Calculated properties

1. ZrSiTe in P4/nmm, +1% biaxial strain in the (100) plane: r2SCAN+rVV10 (remark: without LO-TO splitting) maximum zone-center phonon frequency (no LO-TO splitting) 339 cm⁻¹
2. copper, +2% uniaxial strain along [111]: EAM (force field) energy relative to the unstrained structure 3.022 meV atom⁻¹, uniaxial stress σ (positive in tension) 4.202 GPa
3. Al2Ga3N5 (aluminum gallium nitride) in R3m, #160: DFT (PBEsol) ρ_calc 5.020 g/cm3, mean distance to the closest neighbouring atom 1.916 angstrom, lattice constant a 3.147 angstrom, lattice parameter c 38.55 angstrom, average Al-site bond length (4 nearest neighbors) 1.910 angstrom
4. GeSi3O8 in C2, #5: DFT (PBE) Debye temperature ΘD from the average sound velocity 468.8 K
5. CuNi3 in Pm-3m: DFT (PBE) (remark: doubtful) electronic density of states near the Fermi level (within about 0.2 eV) 1.213 states/eV per atom, average Fermi velocity 2.630 10⁵ m/s, spin polarization around the Fermi energy -64.51 %
6. PbTaCSn in Pmm2, #25: DFT (PBE) ρ_calc 8.853 g/cm3, mean distance to the closest neighbouring atom 2.344 angstrom, lattice constant a 3.273 angstrom, b lattice parameter 3.323 angstrom, lattice parameter c 8.949 angstrom, average Pb-site bond length (4 nearest neighbors) 3.181 angstrom
7. Au2Cu2InSn intermetallic in I4mm, #107, +2.25% shear strain between [110] and [001]: PBE+D3(BJ) calculated band gap Eg 0.00 eV
8. Ge5Si3C2 in R3m, #160: DFT (PBEsol) lattice constant a 3.623 angstrom, lattice parameter c 45.57 angstrom, ρ_calc 4.533 g/cm3, mean distance to the closest neighbouring atom 2.156 angstrom, shortest Si–X distance (X in the first shell) 2.149 angstrom, longest Si–neighbour distance in the first coordination sphere 2.399 angstrom